We ran HSE06-D3(BJ)//r2SCAN+rVV10 on the etch step (*Si)3SiBr + HBr(g) → (*Si)2SiBr2 + *SiH (HBr breaking the Si-Si back bond) on Si(111), with one H on each top Si atom (1.15 nm² cell) (remark: not checked against measurements) and found that its adsorption energy before reaction (negative if bound) is -0.25 eV.